Simulation summary

Calculations on an O atom (bonded to 2 In and 1 Ga; 3.32 Å from the defect) at an O vacancy holding two H (charge +2; as one H on metal and a hydroxyl; the missing O was bonded to 2 In, 1 Ga and 1 Zn; nearest metals Ga at 1.9 Å, In at 2.2 Å, In at 2.6 Å, Zn at 2.6 Å and Zn at 3.5 Å) in low-density amorphous structure of InGaZnO₄ at 4.75 grams per cubic centimetre with LAK on r²SCAN geometries (remark: such values missed their lab check; a learned potential made the glass) yield a quadrupole coupling C_Q of ¹⁷O of 4.20 MHz.
With r2SCAN meta-GGA, we obtain for an O atom (bonded to 3 In; to 3 In and 1 Zn without the defect; 3.06 Å from the defect) at interstitial H (charge +1; as a hydroxyl; nearest metals In at 2.6 Å, In at 2.6 Å, In at 3.0 Å, In at 3.1 Å and In at 3.2 Å) in amorphous InGaZnO_x (In/Ga/Zn molar ratio 10/1/1) (remark: such values missed their lab check; a learned potential made the glass; includes a lasting rearrangement of the glass) a quadrupole coupling C_Q of ¹⁷O of 2.85 MHz and a field-gradient asymmetry η of 0.30.
With r2SCAN meta-GGA, we obtain for an O atom (bonded to 3 In; 3.86 Å from the defect) at interstitial H (charge +1; as a hydroxyl; nearest metals In at 2.7 Å, In at 2.7 Å, In at 2.8 Å, In at 3.1 Å and In at 3.3 Å) in amorphous form of In₂O₃ (remark: such values missed their lab check; a learned potential made the glass; includes a lasting rearrangement of the glass) a quadrupole coupling C_Q of ¹⁷O of 4.58 MHz and a field-gradient asymmetry η of 0.47.
Calculations on an O atom (bonded to 3 In and 1 Zn; 2.80 Å from the defect) at an O vacancy (charge +2; the missing O was bonded to 2 In and 1 Zn; nearest metals In at 2.0 Å, In at 2.1 Å, Zn at 2.8 Å, Zn at 3.3 Å and Zn at 3.5 Å) in amorphous In-Zn oxide (In:Zn = 1:1) with LAK on r²SCAN geometries (remark: such values missed their lab check; a learned potential made the glass) yield a quadrupole coupling C_Q of ¹⁷O of 3.83 MHz.
Calculations on an O atom (bonded to 4 In; 3.49 Å from the defect) at an O vacancy (charge 0; the missing O was bonded to 4 In; nearest metals In at 1.8 Å, In at 2.2 Å, In at 2.3 Å, In at 2.4 Å and Ga at 3.6 Å) in In-Ga-O in the amorphous phase (In:Ga at. ratio 3:1) with r2SCAN meta-GGA (remark: such values missed their lab check; a learned potential made the glass; the sign means little, as η is near 1) yield a quadrupole coupling C_Q of ¹⁷O of 2.55 MHz and a field-gradient asymmetry η of 0.90.
Calculations on an O atom (bonded to 3 Ga at 1.84 to 2.06 Å) in amorphous form of Ga₂O₃ (defect-free, quenched sample 2) with r²SCAN with semicore states (remark: such values missed their lab check; a learned potential made the glass) yield a quadrupole coupling C_Q of ¹⁷O of 6.29 MHz.
Calculations on an O atom (bonded to 3 In; 3.48 Å from the defect) at an O vacancy (charge 0; the missing O was bonded to 3 In and 1 Ga; nearest metals In at 1.7 Å, Ga at 1.7 Å, In at 2.6 Å, In at 2.8 Å and In at 3.5 Å) in amorphous InGaZnO_x (In/Ga/Zn molar ratio 3/1/1) with LAK on r²SCAN geometries (remark: such values missed their lab check; a learned potential made the glass) yield a quadrupole coupling C_Q of ¹⁷O of 5.36 MHz.
With r²SCAN with semicore states, we obtain for an O atom (bonded to 2 In and 2 Ga at 1.85 to 2.29 Å) in amorphous InGaZnO_x (In/Ga/Zn molar ratio 4/2/3) (defect-free, quenched sample 4) (remark: such values missed their lab check; a learned potential made the glass) a quadrupole coupling C_Q of ¹⁷O of 2.94 MHz.
With r2SCAN meta-GGA, we obtain for an O atom (bonded to 2 Ga and 1 Zn; 3.98 Å from the defect) at interstitial H (charge +1; as a hydroxyl; nearest metals Zn at 2.3 Å, Ga at 2.4 Å, Zn at 2.6 Å, Zn at 2.8 Å and Ga at 3.1 Å) in Ga-Zn-O in the amorphous phase (Ga:Zn at. ratio 2:1) (remark: such values missed their lab check; a learned potential made the glass) a quadrupole coupling C_Q of ¹⁷O of 5.53 MHz and a field-gradient asymmetry η of 0.48.
Calculations on an O atom (bonded to 2 In and 1 Ga; 2.86 Å from the defect) at an O vacancy (charge 0; the missing O was bonded to 1 In and 2 Ga; nearest metals Ga at 1.4 Å, Ga at 1.6 Å, In at 2.6 Å, In at 3.8 Å and In at 3.9 Å) in In-Ga-O in the amorphous phase (In:Ga at. ratio 1:1) with r2SCAN meta-GGA (remark: such values missed their lab check; a learned potential made the glass) yield a quadrupole coupling C_Q of ¹⁷O of 3.89 MHz and a field-gradient asymmetry η of 0.25.
Calculations on an O atom (bonded to 1 In and 3 Zn at 1.95 to 2.25 Å) in In-Zn-O in the amorphous phase (In:Zn at. ratio 1:3) (defect-free, quenched sample 3) with r2SCAN meta-GGA (remark: such values missed their lab check; a learned potential made the glass) yield a quadrupole coupling C_Q of ¹⁷O of -1.12 MHz and a field-gradient asymmetry η of 0.50.
With r2SCAN meta-GGA, we obtain for an O atom (bonded to 1 Ga and 2 Zn at 1.79 to 1.97 Å) in Ga-Zn-O in the amorphous phase (Ga:Zn at. ratio 1:5) (defect-free, quenched sample 2) (remark: such values missed their lab check; a learned potential made the glass) a quadrupole coupling C_Q of ¹⁷O of 4.05 MHz and a field-gradient asymmetry η of 0.65.
Calculations on an O atom (bonded to 2 In and 2 Zn at 1.96 to 2.24 Å) in In-Zn-O in the amorphous phase (In:Zn at. ratio 2:1) (defect-free, quenched sample 2) with LAK on r²SCAN geometries (remark: such values missed their lab check; a learned potential made the glass) yield a quadrupole coupling C_Q of ¹⁷O of -3.06 MHz.
Calculations on an O atom (bonded to 2 In and 1 Ga at 1.80 to 2.08 Å) in In-Ga-O in the amorphous phase (In:Ga at. ratio 2:1) (defect-free, quenched sample 1) with r2SCAN meta-GGA (remark: such values missed their lab check; a learned potential made the glass) yield a quadrupole coupling C_Q of ¹⁷O of 4.56 MHz and a field-gradient asymmetry η of 0.30.
Calculations on an O atom (bonded to 4 In; 3.04 Å from the defect) at an O vacancy holding one H (charge +1; as H on metal; the missing O was bonded to 2 In, 1 Ga and 1 Zn; nearest metals In at 2.1 Å, Ga at 2.1 Å, In at 2.2 Å, Zn at 2.4 Å and Zn at 3.4 Å) in amorphous InGaZnO_x (In/Ga/Zn molar ratio 4/1/1) with LAK on r²SCAN geometries (remark: such values missed their lab check; a learned potential made the glass) yield a quadrupole coupling C_Q of ¹⁷O of 2.31 MHz.
With LAK on r²SCAN geometries, we obtain for an O atom (bonded to 2 In and 2 Zn; 4.00 Å from the defect) at an O vacancy holding one H (charge +1; as H on metal; the missing O was bonded to 2 Ga and 1 Zn; nearest metals Ga at 1.7 Å, Ga at 1.9 Å, Zn at 2.0 Å, In at 3.2 Å and Zn at 3.4 Å) in amorphous In-Ga-Zn oxide (In:Ga:Zn = 1:1:2) (remark: such values missed their lab check; a learned potential made the glass) a quadrupole coupling C_Q of ¹⁷O of -1.86 MHz.
Calculations on an O atom (bonded to 2 In, 1 Ga and 1 Zn; to 1 In, 1 Ga and 1 Zn without the defect; 2.55 Å from the defect) at interstitial H (charge -1; as H on metal; nearest metals In at 1.9 Å, In at 2.0 Å, Zn at 2.5 Å, Ga at 2.7 Å and Zn at 3.1 Å) in amorphous In-Ga-Zn oxide (In:Ga:Zn = 2:2:1) with HSE06 on r²SCAN geometries (remark: such values missed their lab check; a learned potential made the glass; usually not the lowest form at this charge; includes a lasting rearrangement of the glass) yield a quadrupole coupling C_Q of ¹⁷O of -2.38 MHz.
With LAK on r²SCAN geometries, we obtain for an O atom (bonded to 2 In, 1 Ga and 1 Zn at 1.93 to 2.47 Å) in amorphous InGaZnO_x (In/Ga/Zn molar ratio 3/1/2) (defect-free, quenched sample 4) (remark: such values missed their lab check; a learned potential made the glass) a quadrupole coupling C_Q of ¹⁷O of 1.70 MHz.
With r2SCAN meta-GGA, we obtain for an O atom (bonded to 1 In and 2 Ga; 2.70 Å from the defect) at interstitial H (charge -1; as H on metal; nearest metals Ga at 1.7 Å, Ga at 1.8 Å, Ga at 2.3 Å, Ga at 2.8 Å and In at 3.3 Å) in In-Ga-O in the amorphous phase (In:Ga at. ratio 1:5) (remark: such values missed their lab check; a learned potential made the glass; usually not the lowest form at this charge) a quadrupole coupling C_Q of ¹⁷O of 5.26 MHz and a field-gradient asymmetry η of 0.42.
Calculations on an O atom (bonded to 4 Zn; 3.52 Å from the defect) at an O vacancy holding one H (charge +1; as H on metal; the missing O was bonded to 1 In and 3 Zn; nearest metals Zn at 1.9 Å, Zn at 2.0 Å, In at 2.4 Å, Zn at 2.8 Å and Zn at 3.1 Å) in In-Zn-O in the amorphous phase (In:Zn at. ratio 1:5) with LAK on r²SCAN geometries (remark: such values missed their lab check; a learned potential made the glass) yield a quadrupole coupling C_Q of ¹⁷O of -2.69 MHz.
Calculations on an O atom (bonded to 2 Ga and 2 Zn at 1.85 to 2.38 Å) in Ga-Zn-O in the amorphous phase (Ga:Zn at. ratio 5:1) (defect-free, quenched sample 2) with HSE06 on r²SCAN geometries (remark: such values missed their lab check; a learned potential made the glass) yield a quadrupole coupling C_Q of ¹⁷O of -4.76 MHz.
With r2SCAN meta-GGA, we obtain for an O atom (bonded to 2 In and 1 Ga; 3.87 Å from the defect) at interstitial H (charge +1; as a hydroxyl; nearest metals Zn at 2.3 Å, Ga at 2.4 Å, Zn at 2.9 Å, Zn at 3.0 Å and In at 3.0 Å) in amorphous In-Ga-Zn oxide (In:Ga:Zn = 2:1:1) (remark: such values missed their lab check; a learned potential made the glass; the structure isn't a minimum in HSE06) a quadrupole coupling C_Q of ¹⁷O of 5.21 MHz and a field-gradient asymmetry η of 0.19.
With HSE06 on r²SCAN geometries, we obtain for an O atom (bonded to 1 In, 2 Ga and 1 Zn; 3.78 Å from the defect) at an O vacancy holding two H (charge 0; as two H on metals; the missing O was bonded to 2 In and 1 Zn; nearest metals In at 2.0 Å, Zn at 2.3 Å, In at 2.4 Å, Ga at 2.8 Å and Ga at 3.4 Å) in amorphous InGaZnO_x (In/Ga/Zn molar ratio 3/2/1) (remark: such values missed their lab check; a learned potential made the glass) a quadrupole coupling C_Q of ¹⁷O of 3.57 MHz.
Calculations on an O atom (bonded to 1 In and 2 Zn; 3.06 Å from the defect) at interstitial H (charge -1; as H on metal; nearest metals In at 1.8 Å, Zn at 1.8 Å, In at 3.0 Å, Zn at 3.1 Å and Zn at 3.2 Å) in amorphous InGaZnO_x (In/Ga/Zn molar ratio 2/1/2) with LAK on r²SCAN geometries (remark: such values missed their lab check; a learned potential made the glass; usually not the lowest form at this charge) yield a quadrupole coupling C_Q of ¹⁷O of 4.09 MHz.